Calculated properties

Crystal, System, Method, Remark, "ΔE_sol per Ba, B1 BaO → m-ZrO2 [eV per Ba]"
"substrate-free ZrO2 film 6 cation layers thick, cut parallel to the (101) plane of the tetragonal P42/nmc crystal", "indexed on a 3.6 × 3.6 × 5.2 Å cell, bare, doped with 1 Ba for Zr and 1 O vacancy per 45 Å² cell, dopants in the outermost cation layer", one-shot HSE06 on r2SCAN+rVV10 orbitals and geometries, not checked against measurements, -1.942